Within transition-state theory on r2SCAN+rVV10 (no better than guessing on published processes), the initial uptake of RuO4 after the inhibitor butanoic acid (100 Pa; a full layer wherever it stays) on adsorbate-free Cu(111) against model SiOCH (methylated a-SiO$_{2}$, 2.8 Si-bound CH$_{3}$ and 1.4 OH per square nanometre) (gas-phase precursor at a pressure of 10 Pa) (remark: this method missed its lab check on sticking probabilities; first steps on ideal surfaces, not a film's selectivity; one patch of a glass that a learned potential made; the limits are for a further step that takes 1 s or no time; the slab may have a lower form; this approach missed its lab check on selectivity; uptake on Cu(111) is rough; uptake on SiOCH may be too low) is found to have a lower limit of log10 of the uptake rate on Cu(111) over that on SiOCH (350 °C) of -1.1 and a upper limit of log10 of the uptake rate on Cu(111) over that on SiOCH (350 °C) of 0.9.